Calculated properties

phenacite-type Ge$_{3}$N$_{4}$, under biaxial strain of +3% in the (0001) plane, other dimensions fixed by HSE06@PBE => computed band gap 2.73 eV